Computed values

Formula  Symmetry  Case  Functional  Remark  E_form [eV]
SnSiGe2  P3m1  Si(Ge)× (site 4 of 4), 32-atom supercell, referenced to the pure elements  LDA  -  0.08
SnGeSi4N8  Pm  Ge(Si)× (site 1 of 4), 28-atom supercell, referenced to the pure elements  WC  doubtful: it includes the strain energy of another functional's geometry  2.48
ilmenite-type NaMnCl3  -  V(Na)×, 30-atom supercell, referenced to the pure elements  LDA  doubtful: it includes the strain energy of another functional's geometry  3.14
MgPd14In  P4/mmm  neutral Pd vacancy (site 1 of 5), 32-atom cell, from the pure elements  r²SCAN  -  1.42
Nb2WSe2Te4  P3m1  W(Te)× (site 4 of 4), 36-atom supercell, referenced to the pure elements  r²SCAN+rVV10  -  3.59
MgInBr3  Pnma  V(Mg)×, 40-atom supercell, referenced to the pure elements  GGA-PBEsol  -  3.45
TaFeAs  Pnma  V(Ta)×, 24-atom supercell, referenced to the pure elements  MS1  doubtful: it includes the strain energy of another functional's geometry  1.35
Ti4SnBiN2  P-6m2  neutral Ti vacancy (site 1 of 2), 32-atom cell, from the pure elements  r²SCAN  doubtful  1.68
Ti3Cr2Si3  P63/mcm  H(i)×, 32-atom supercell, referenced to the pure elements  r²SCAN  -  -0.53
Al5NAs4  Cm  As(Al)× (site 2 of 5), 50-atom supercell, referenced to the pure elements  PET-OMAD-S (machine-learned potential)  -  1.82
LaPd7  Fm-3m  La(i)×, palladium-rich, 32 atoms/cell  PET-OMat-S (machine-learned potential)  -  5.98
Hf5NbRu6  Immm  V(Ru)× (next to 6 Hf and 2 Nb), 24-atom supercell, referenced to the pure elements  r²SCAN-L  doubtful: it includes the strain energy of another functional's geometry  1.86